rhombohedral Au2Nb3Ti3 in #155 by PBEsol+DMFT -> long-time d-shell moment in the paramagnet (maximum over sites) 0.101 μ_B, largest instantaneous d-shell magnetic moment 1.774 μ_B, quasiparticle mass enhancement 1.153
ScNbSn in P4/nmm by PBEsol+DMFT -> long-time d-shell moment in the paramagnet (maximum over sites) 0.138 μ_B, largest instantaneous d-shell magnetic moment 1.741 μ_B, quasiparticle mass enhancement 1.046